Calculated properties

r²SCAN with HSE06 band edges run on ordered Ga0.75Al0.25P (space group P-43m, No. 215), point defect Cr_Ga, ordered alloy, under the most favorable growth conditions for the defect, Δμ_Cr = -1.01 eV and Δμ_Ga = -0.91 eV relative to the elemental phases (remark: not checked against measurements) finished: E_f(q = +1, EF = E_VBM) = 1.04 eV, E_f(q = 0, EF = E_VBM) = 1.74 eV, E_f(q = -1, EF = E_VBM) = 2.95 eV, E_f(q = -2, EF = E_VBM) = 4.91 eV, E_form (EF at midgap) = 1.74 eV
r²SCAN+rVV10 with HSE06 band edges run on ordered Mg0.5Zn0.5Se (space group P-4m2, No. 115), point defect Co_i, chemically ordered alloy, growth conditions giving the lowest formation energy, Δμ(Co) = 0 eV with respect to elemental Co (remark: a lower state may be missing; an unsure finite-size correction; not checked against measurements) finished: E_f(q = +3, EF = E_VBM) = 0.02 eV
r²SCAN+rVV10 with HSE06 band edges run on cristobalite-like GeSe2 (space group I-42d, No. 122), point defect Te_Se, optimal growth conditions for doping, Te at 0 eV and Se at -0.39 eV on a chemical-potential scale where the pure elements are 0 (remark: not checked against measurements) finished: E_f(q = +1, EF = E_VBM) = -0.09 eV, E_f(q = 0, EF = E_VBM) = 0.14 eV, E_f(q = -1, EF = E_VBM) = 2.38 eV, E_f(q = -2, EF = E_VBM) = 4.20 eV, E_form (EF at midgap) = 0.14 eV
r²SCAN+rVV10 with HSE06 band edges run on orthorhombic Sb2Se3 (space group Pnma, No. 62), vanadium substitutional on antimony, substituting at Wyckoff site 4c with 5 Se around it at a mean 2.84 Å, best-case growth environment for doping, V at -2.58 eV and Sb at -0.71 eV versus their elemental reservoirs (remark: not checked against measurements) finished: E_f(q = +2, EF = E_VBM) = 0.07 eV, E_f(q = +1, EF = E_VBM) = 0.35 eV, E_f(q = 0, EF = E_VBM) = 0.93 eV, E_f(q = -1, EF = E_VBM) = 1.76 eV, E_form (EF at midgap) = 0.93 eV
r²SCAN+rVV10 with HSE06 band edges run on ordered Ga0.5Al0.5Sb (space group P-4m2, No. 115), point defect Co_i, chemically ordered alloy, growth conditions giving the lowest formation energy, Δμ(Co) = -0.6 eV with respect to elemental Co (remark: a lower state may be missing; not checked against measurements) finished: E_f(q = +1, EF = E_VBM) = 1.70 eV, E_f(q = 0, EF = E_VBM) = 2.68 eV, E_f(q = -1, EF = E_VBM) = 4.08 eV, E_f(q = -2, EF = E_VBM) = 5.38 eV, E_form (EF at midgap) = 2.24 eV
r²SCAN+rVV10 with HSE06 band edges run on α-As2Te3 (space group C2/m, No. 12), point defect Pb_As, 4i lattice site bonded to 3 Te, mean bond length 2.67 Å, best-case growth environment, elemental-referenced chemical potentials of -0.97 eV (Pb) and -0.02 eV (As) (remark: not checked against measurements) finished: E_f(q = -1, EF = E_VBM) = 0.70 eV, E_form (EF at midgap) = 0.32 eV
r²SCAN with HSE06 band edges run on MgZn7Se8 (space group F-43m), Ge on Mg's site, an ordered alloy, in the growth that favours it most, with chemical potentials relative to the elements of 0 eV for Ge and -2.42 eV for Mg (remark: not checked against measurements) finished: E_f(q = +2, EF = E_VBM) = -1.39 eV, E_f(q = +1, EF = E_VBM) = -0.23 eV, E_f(q = 0, EF = E_VBM) = 1.25 eV, E_form (EF at midgap) = 1.02 eV
r²SCAN with HSE06 band edges run on CuAu-ordered Ga0.5Al0.5As, point defect Re_Al, ordered alloy, under the most favorable growth conditions for the defect, Δμ_Re = 0 eV and Δμ_Al = -1.09 eV relative to the elemental phases (remark: not checked against measurements) finished: E_f(q = +2, EF = E_VBM) = 1.81 eV, E_f(q = +1, EF = E_VBM) = 1.94 eV, E_f(q = 0, EF = E_VBM) = 2.52 eV, E_f(q = -1, EF = E_VBM) = 4.29 eV, E_form (EF at midgap) = 2.52 eV
r²SCAN with HSE06 band edges run on ordered In0.25Al0.75As (space group P-43m, No. 215), point defect Hf_In, ordered alloy, under the most favorable growth conditions for the defect, Δμ_Hf = -1.52 eV and Δμ_In = 0 eV relative to the elemental phases (remark: not checked against measurements) finished: E_f(q = +1, EF = E_VBM) = 0.79 eV, E_f(q = -1, EF = E_VBM) = 4.91 eV, E_f(q = -2, EF = E_VBM) = 7.26 eV, E_form (EF at midgap) = 1.86 eV
r²SCAN with HSE06 band edges run on tetragonal PbTiO3 (space group P4mm, No. 99), point defect Ag_i, under the most favourable growth conditions for the dopant, Δμ_Ag = 0 eV relative to the elemental phase (remark: a lower state may be missing; not checked against measurements) finished: E_f(q = +3, EF = E_VBM) = 0.48 eV, E_f(q = +2, EF = E_VBM) = 1.15 eV, E_f(q = +1, EF = E_VBM) = 1.77 eV, E_form (EF at midgap) = 3.30 eV
r²SCAN with HSE06 band edges run on zinc-blende ZnSe, point defect Be_Zn, optimal growth conditions for doping, Be at -0.17 eV and Zn at 0 eV on a chemical-potential scale where the pure elements are 0 (remark: not checked against measurements) finished: E_f(q = 0, EF = E_VBM) = 0.17 eV, E_form (EF at midgap) = 0.17 eV
r²SCAN with HSE06 band edges run on ordered inverse spinel Zn2SnO4 (space group P4_122, No. 91), point defect Se_O, site 8d, CN = 3 Zn + 1 Sn, d_avg = 2.04 Å, growth limit giving the lowest formation energy, Δμ(Se) = 0 eV and Δμ(O) = -1.58 eV vs. the pure elements (remark: not checked against measurements) finished: E_f(q = +2, EF = E_VBM) = -0.38 eV, E_f(q = +1, EF = E_VBM) = 0.68 eV, E_f(q = 0, EF = E_VBM) = 2.17 eV, E_form (EF at midgap) = 2.17 eV